First-principles data

| compound | space group | case | method | remark | result |
|---|---|---|---|---|---|
| breakdown of Mo(CH2CHCHCH2)(CH2CHCCH2) already adsorbed on molybdenum (110) into Mo(CH2CHCHCH2)* and CH2CHCCH2* | - | - | rev-vdW-DF2 | this method missed its lab check; the barrier may be far too high, as the path may not begin at the reactant's lowest pose | activation barrier from the adsorbed reactant 1.22 eV |
| gaseous ethoxytrimethylsilane (SiMe3(OEt)) | - | C atom (bonded to 3 H and C), isolated molecule | r2SCAN on r2SCAN+rVV10 geometries | - | Bader charge of C (ground state) 0.10 e; Bader charge of C (with the core hole, counting its charge) -1.08 e |
| bare W(110) surface | - | Cl atom (in Cl3W; bonded to W, and to W of the surface) of reacted WCl5 (split into Cl3W (on W) and 2 × Cl (on W)), coverage 0.88 per nm² | r2SCAN ΔSCF on r2SCAN+rVV10 geometries | not checked against measurements; other products may be lower | core-level Cl 2p3/2 binding-energy shift (relative to Cl bonded to H in gaseous HCl, after adding the adsorbate-free surface's work function) -3.43 eV; initial-state part of the Cl 2p3/2 shift (relative to Cl bonded to H in gaseous HCl, after adding the adsorbate-free surface's work function) 0.88 eV; final-state (screening) part of the Cl 2p3/2 shift (relative to Cl bonded to H in gaseous HCl, after adding the adsorbate-free surface's work function) -4.31 eV |
| hydroxylated α-Al2O3(0001) surface with 15.3 bridging OH groups per nm² | - | band of the O-H stretch of OH bonded to two Al (the lower in wavenumber of 2 such; one mode per cell) at the reacting site before the step O-H* + O-HfCl3* → (O)2HfCl2* + HCl (earlier: HfCl4 binds at O-H and loses Cl as HCl), 1.4 nm² cell | r2SCAN+rVV10 | - | mean length of the stretching bonds 0.962 Å; Cartesian force constant between the bond's two atoms (along the bond) 48.7 eV/Å² |
| bare TiN(100) slab | - | reaction [C2H3O2]* + MoO2Br2 → Br* + [C2H3O2]MoO2Br* at a full inhibitor layer of acetic acid (bound by AcOH → C2H3O2* + ½ H2; 5.6 per nm²), 1.78 nm² cell, gas at 10 Pa | transition-state theory on r2SCAN+rVV10 | not checked against measurements; from a constrained structure, not a true saddle; in the adsorbed product the ligand only bridges to the surface; the adsorbed precursor is ionized, so this holds only at about one per cell; the constraint may raise the top; the product can fall back, so it assumes a further step that takes 1 s; with estimated vibrations | log10 of the net rate per site in s⁻¹, ignoring competing reactions (250 °C) -12.5; log10 of the net rate per site in s⁻¹, ignoring competing reactions (400 °C) -13.1; log10 of the net rate per site in s⁻¹, ignoring competing reactions (550 °C) -13.5 |
| CaSi | Cmcm | 0.2 at.% excess Ca | PBEsol + transition-state theory with r2SCAN vibrations | the same calculation in r2SCAN missed its lab check on diffusion in compounds; a lower path may exist | Arrhenius activation energy at 300 °C of the net-transport (not tracer) diffusivity of whole formula units (along b) 3.74 eV; log10 of the net-transport (not tracer) diffusivity of whole formula units in cm²/s at 100 °C (along b) -50.4; log10 of the net-transport (not tracer) diffusivity of whole formula units in cm²/s at 300 °C (along b) -32.8; log10 of the net-transport (not tracer) diffusivity of whole formula units in cm²/s at 400 °C (along b) -27.9 |
| wurtzite ZnO with Mg on 16.7% of the cation sites | - | (0001) film at +3% biaxial strain, one quasi-random Zn40Mg8O48 cell | r2SCAN+rVV10 | not checked against measurements | lattice constant a 3.329 Å; lattice constant c 4.990 Å |
| 4-atom Ta cluster on clean beta-phase Mo2N(001) | - | unreacted with the surface | r2SCAN+rVV10 | this method missed its lab check; rests on an intact structure that is metastable against reacting with the surface; the slab's magnetism may be an artefact | energy of the heaped or upright form less the flat-lying form 2.29 eV |
| isolated neutral As–Ag diatomic system | - | lowest electronic state found, head-on collision, by centre-of-mass energy | scalar-relativistic MP2 | not checked against measurements | distance of closest approach (at 1 eV) 1.873 Å; distance of closest approach (at 3 eV) 1.767 Å; distance of closest approach (at 10 eV) 1.581 Å; distance of closest approach (at 30 eV) 1.366 Å; distance of closest approach (at 100 eV) 1.115 Å; distance of closest approach (at 300 eV) 0.887 Å |
| layered hexagonal Al0.67Sc0.33N (layers constrained to be planar) doped with 18.8% Mg on the cation sublattice and charge-compensated by 6.25% vacancies on the N sublattice | - | stress-free, one quasi-random Al23Sc16Mg9N45 cell | DFT (LDA) | not checked against measurements | lattice constant a 3.485 Å; lattice constant c 4.236 Å |
| the gas-phase oxidative addition Ir(acac)(CO) + SiH2Cl2 → IrH(SiHCl2)(acac)(CO) | - | acac: acetylacetonate | collision theory for hard spheres 5 Å across | not checked against measurements; no saddle was found, and the real rate may be far lower; may be far slower at low pressure | log10 of an upper bound on the rate constant in cm³ molecule⁻¹ s⁻¹ (100 °C, high-pressure limit) -9.6; log10 of an upper bound on the rate constant in cm³ molecule⁻¹ s⁻¹ (200 °C, high-pressure limit) -9.5; log10 of an upper bound on the rate constant in cm³ molecule⁻¹ s⁻¹ (300 °C, high-pressure limit) -9.5; log10 of an upper bound on the rate constant in cm³ molecule⁻¹ s⁻¹ (400 °C, high-pressure limit) -9.5 |
| amorphous oxide with a metal composition of In:Ga:Zn = 5:1:6 | - | Zn atom (bonded to 5 O; 3.85 Å from the defect) at an O vacancy (charge +2; the missing O was bonded to 2 In and 1 Ga; nearest metals In at 2.2 Å, Ga at 2.5 Å, Zn at 3.2 Å, Zn at 3.3 Å and In at 3.3 Å) | HSE06 on r2SCAN geometries | such values missed their lab check; a learned potential made the glass; includes a lasting rearrangement of the glass | quadrupole coupling C_Q of ⁶⁷Zn 16.4 MHz |
| the gas-phase ion-pair formation e⁻ + La(OH)2 → La(OH)⁺ + OH⁻ + e⁻ | - | - | PBE0-D3(BJ)//ωB97X-D3(BJ) | not checked against measurements | thermochemical threshold energy at 0 K 8.86 eV |
| gas-phase reaction Zr(NMe2)4 + H2O → Zr(NMe2)3(OH) + HNMe2 | - | - | PBE0-D3(BJ) | not checked against measurements | reaction enthalpy at 298 K -56.8 kJ/mol; reaction entropy at 298 K and 1 bar 46 J/(mol K) |
| one Sb atom on a perfect, vacancy-free 1T-TiS2 ML sheet (freestanding) | - | where it lands | r2SCAN+rVV10 | this method missed its lab check | distance from the sheet's mid-plane 2.96 Å |
| methylated amorphous SiO2 (a model of SiOCH), with 2.8 Si-CH3 and 1.4 OH per nm² | - | reaction O-H* + WF6 → O-WF5* + HF, 1.45 nm² cell | rev-vdW-DF2//r2SCAN+rVV10 | not checked against measurements; one patch of a glass that a learned potential made; the slab may have a lower form | reaction energy (from the separated reactants to the adsorbed products) -0.22 eV; reaction energy (from the separated reactants to the separated products) -0.14 eV; desorption energy of the gaseous product 0.08 eV |